Calculations on Sr2Pd2In (Immm, #71) with DFT (r2SCAN) yield a quadrupole coupling size (Pd) of 138 MHz, a highest NQR line (Pd) of 37.5 MHz, a field gradient Vzz (In) of 8.99 ×10²¹ V/m², a field gradient's asymmetry (In) of 0.47, a quadrupole coupling size (In) of 168 MHz and a highest NQR line (In) of 27.5 MHz. With DFT (r2SCAN), we obtain for Zr10Ga6C (P-31m, #162) an electrons per atom (filled shells, Zr 4d) of 2.9, a band centre from the Fermi level (filled shells, Zr 4d) of -1.63 eV, an electrons per atom (filled shells, Ga 4s) of 1.2, a band centre from the Fermi level (filled shells, Ga 4s) of -6.32 eV, an electrons per atom (filled shells, Ga 4p) of 2.5 and a band centre from the Fermi level (filled shells, Ga 4p) of -1.82 eV.